{"compound": "reaction Ni(CH2CHCH2)(Cp)* → Ni(CH2CHCH2)* + (Cp)* on Al/Ni-terminated NiAl(110) precovered with 3.0 (Cp) per nm²", "system": "A = 1.64 nm²", "method": "r2SCAN+rVV10//rev-vdW-DF2", "remark": "the same calculation in rev-vdW-DF2 missed its lab check on clean surfaces' barriers; the barrier may be too high, as the path starts above the reactants' lowest state; DFT didn't follow the whole path", "reaction barrier measured from the adsorbed reactant [eV]": 2.08, "apparent activation energy relative to the gas-phase reactant [eV]": 1.48}
{"compound": "reaction Ru(Me-amd)2(CO)2* → Ru(Me-amd)(CO)2* + Me-amd* on Ru(10-15) precovered with 5.9 CO per nm²", "system": "1.69 nm² cell, Me-amd: N,N'-dimethylacetamidinate", "method": "RPBE//rev-vdW-DF2", "remark": "the reactant is unbound in this method, so this means little", "reaction barrier measured from the adsorbed reactant [eV]": 0.06}
{"compound": "Rh(acac)3* → Rh(acac)2* + acac* on Al-precovered Rh(111) (11.4 Al/nm²)", "system": "1.57 nm² cell, acac: acetylacetonate", "method": "r2SCAN+rVV10//rev-vdW-DF2", "remark": "the same calculation in rev-vdW-DF2 missed its lab check on clean surfaces' barriers; the surface itself rearranges; the layer has a lower arrangement that the search missed; the barrier may be far too high, as the path may not begin at the reactant's lowest pose; the search may have missed a lower arrangement of the layer; the path may rise further; only an estimate, as no saddle converged; the slab's lower magnetic state isn't used; further bonds break past the saddle", "reaction barrier measured from the adsorbed reactant [eV]": 3.69}
{"compound": "SiH2I2* dissociation to SiH2I* + I* at the (111) surface of molybdenum", "method": "optB88-vdW//rev-vdW-DF2", "remark": "the same calculation in rev-vdW-DF2 missed its lab check; it probably has a faster way to split; the saddle is mainly another motion than the bond's breaking; a reactant or product has no intact minimum; further bonds break past the saddle", "reaction barrier measured from the adsorbed reactant [eV]": 0.01, "apparent activation energy relative to the gas-phase reactant [eV]": -1.33}
{"compound": "the reaction CH3OH* → CH3* + OH* on Al/Cu-terminated η2-CuAl(001) (axes b < c < a)", "method": "r2SCAN+rVV10//rev-vdW-DF2", "remark": "the same calculation in rev-vdW-DF2 missed its lab check", "reaction barrier measured from the adsorbed reactant [eV]": 1.25, "apparent activation energy relative to the gas-phase reactant [eV]": 0.15}
{"compound": "the reaction CoH(PF3)4* → CoH(PF3)3* + PF3* on Co/Si-terminated CoSi(100) precovered with 5.1 CH3 per nm²", "system": "1.56 nm² cell", "method": "r2SCAN+rVV10//rev-vdW-DF2", "remark": "the same calculation in rev-vdW-DF2 missed its lab check on clean surfaces' barriers; it may split as it lands; only an estimate, as no saddle converged; the slab's lower magnetic state isn't used", "reaction barrier measured from the adsorbed reactant [eV]": 1.56}
{"compound": "the reaction SiHBr2* → SiBr2* + H* on Si-terminated HfSi(210) (axes b < c < a)", "method": "r2SCAN+rVV10//rev-vdW-DF2", "remark": "the same calculation in rev-vdW-DF2 missed its lab check", "reaction barrier measured from the adsorbed reactant [eV]": 0.86}
{"compound": "reaction Zr(N(CH3)2)3(Cp)* → Zr(cyclo[CCHCHCHCH])(N(CH3)2)3* + H* on Al-terminated D023-ZrAl3(110)", "method": "rev-vdW-DF2", "remark": "this method missed its lab check", "reaction barrier measured from the adsorbed reactant [eV]": 1.08, "apparent activation energy relative to the gas-phase reactant [eV]": -0.55}
{"compound": "surface reaction cyclo[CCHCHCHCH]* → CHCHCHCHC* on a Mo5Si3(110) surface terminated by Si", "method": "rev-vdW-DF2", "remark": "this method missed its lab check", "reaction barrier measured from the adsorbed reactant [eV]": 1.00}
{"compound": "elementary step CH2C(CH)O* → CHC(CH)O* + H* at the Al/Ru-terminated (110) surface of RuAl", "method": "r2SCAN+rVV10//rev-vdW-DF2", "remark": "the same calculation in rev-vdW-DF2 missed its lab check; the slab's lower magnetic state isn't used", "reaction barrier measured from the adsorbed reactant [eV]": 1.00}
{"compound": "adsorbed Ir(acac)(CO)2 → adsorbed Ir(CO)2 + adsorbed acac on Ir(111) pre-covered by C2H5 at 5.0 nm⁻²", "system": "1.61 nm² cell, acac: acetylacetonate", "method": "RPBE//rev-vdW-DF2", "remark": "DFT didn't follow the whole path; the reactant is unbound in this method, so this means little", "reaction barrier measured from the adsorbed reactant [eV]": 4.12}
{"compound": "SiHCH3* dissociating to CH3* + SiH* on Mo/Si-terminated tetragonal MoSi2 (110)", "method": "RPBE//rev-vdW-DF2", "reaction barrier measured from the adsorbed reactant [eV]": 1.15}
{"compound": "reaction Ni(dmap)2* → Ni(CH3N(CH3)CH2C(CH3)O)(dmap)* + H* on Ni(111)", "system": "dmap: 1-dimethylamino-2-propoxide", "method": "optB88-vdW//rev-vdW-DF2", "remark": "the same calculation in rev-vdW-DF2 missed its lab check", "reaction barrier measured from the adsorbed reactant [eV]": 0.86, "apparent activation energy relative to the gas-phase reactant [eV]": -1.66}
{"compound": "reaction Ni(tmeda)* → Ni(CH3N(CH2)CH2CH2N(CH3)CH3)* + H* on Al-terminated Ni2Al3(10-11)", "system": "tmeda: tetramethylethylenediamine", "method": "RPBE//rev-vdW-DF2", "reaction barrier measured from the adsorbed reactant [eV]": 1.48}
{"compound": "SiH3N(CH3)2(a) → SiH2N(CH3)2(a) + H(a) on Si-terminated NbSi2(10-12) predosed to a coverage of 16.3 F atoms/nm²", "system": "A = 1.53 nm²", "method": "optB88-vdW//rev-vdW-DF2", "remark": "the same calculation in rev-vdW-DF2 missed its lab check on clean surfaces' barriers; the surface itself rearranges; it may split as it lands; the layer has a lower arrangement that the search missed; the layer rearranges into a higher form than its reference, and a lower one may exist; may include a further rebuilding of the surface", "reaction barrier measured from the adsorbed reactant [eV]": 1.06}
{"compound": "reaction Ta(NH3)(Cp)* → Ta(Cp)* + NH3* on N-terminated ε-TaN(10-11)", "method": "optB88-vdW//rev-vdW-DF2", "remark": "the same calculation in rev-vdW-DF2 missed its lab check; the barrier may be far too high, as the path may not begin at the reactant's lowest pose", "reaction barrier measured from the adsorbed reactant [eV]": 0.62}
{"compound": "Ti(C6H6)2* splitting into Ti(C6H6)* and C6H6* on the (111) facet of C54-TiSi2, Si-terminated, with 5.5 I per nm² preadsorbed", "system": "A = 1.82 nm²", "method": "RPBE//rev-vdW-DF2", "remark": "DFT didn't follow the whole path; the reactant is unbound in this method, so this means little", "reaction barrier measured from the adsorbed reactant [eV]": 0.17}
{"compound": "reaction Co(tmeda)Cl2* → Co(tmeda)Cl* + Cl* on Si-terminated CoSi2(111) precovered with 2.7 N(CH3)2 per nm²", "system": "1.49 nm² cell, tmeda: tetramethylethylenediamine", "method": "RPBE//rev-vdW-DF2", "remark": "a bond is so stretched that an adsorbate may be little more than its pieces; includes a transfer of charge that depends on the cell, and is probably overstated; only an estimate, as no saddle converged; the reactant is unbound in this method, so this means little", "reaction barrier measured from the adsorbed reactant [eV]": 0.07}
{"compound": "dissociation of Ni(CH2CHCH2)2* into Ni(CH2CHCH2)(CH2CCH2)* and H* on the Si-terminated NiSi2(111) surface precovered with 15.6 Si atoms/nm²", "system": "A = 1.15 nm²", "method": "RPBE//rev-vdW-DF2", "remark": "the barrier may be too low, as DFT didn't follow the whole path", "reaction barrier measured from the adsorbed reactant [eV]": 1.61, "apparent activation energy relative to the gas-phase reactant [eV]": 1.07, "difference in gas-referenced transition-state energy between the covered and clean surfaces (covered − clean) [eV]": 1.18}
{"compound": "reaction SiH3CH3* → CH3* + SiH3* on Si-terminated PtSi(011) (axes b < a < c) precovered with 3.8 CH2CHCH2 per nm²", "system": "A = 1.58 nm²", "method": "RPBE//rev-vdW-DF2", "remark": "the barrier may be too high, as the path starts above the reactants' lowest state; the reactant is unbound in this method, so this means little", "reaction barrier measured from the adsorbed reactant [eV]": 2.45}
{"compound": "reaction Sc(N(CH3)2)3* → Sc(CH3NCH2)(N(CH3)2)2* + H* on Al/Sc-terminated Al3Sc(111) precovered with 10.3 H per nm²", "system": "A = 2.03 nm²", "method": "optB88-vdW//rev-vdW-DF2", "remark": "the same calculation in rev-vdW-DF2 missed its lab check on clean surfaces' barriers; the surface itself rearranges", "reaction barrier measured from the adsorbed reactant [eV]": 1.12}
{"compound": "step RuCl2(CO)3* → RuCl(CO)3* + Cl* on Cl-precovered CsCl-type RuSi(110) (Ru/Si termination, 5.1 Cl nm⁻²)", "system": "A = 0.97 nm²", "method": "RPBE//rev-vdW-DF2", "remark": "the surface itself rearranges; an adsorbed state may be short-lived; the layer rearranges into a higher form than its reference, and a lower one may exist; the reactant is unbound in this method, so this means little", "reaction barrier measured from the adsorbed reactant [eV]": 0.07}
{"compound": "reaction HfCpCl3* → Hf(cyclo[CCHCHCHCH])Cl3* + H* on Hf/N-terminated HfN(100)", "method": "optB88-vdW//rev-vdW-DF2", "remark": "the same calculation in rev-vdW-DF2 missed its lab check", "reaction barrier measured from the adsorbed reactant [eV]": 1.00, "apparent activation energy relative to the gas-phase reactant [eV]": -2.67}
{"compound": "cleavage of SiH2Cl2* into SiH2Cl* + Cl* on a δ-Ni2Si(100) slab (cell axes b < a < c) terminated by Ni and pre-covered by 13.4 Si per nm²", "system": "A = 1.05 nm²", "method": "rev-vdW-DF2", "remark": "this method missed its lab check on clean surfaces' barriers; the surface itself rearranges", "reaction barrier measured from the adsorbed reactant [eV]": 0.39, "reverse activation barrier from the separately adsorbed products [eV]": 1.76, "apparent activation energy relative to the gas-phase reactant [eV]": -0.04}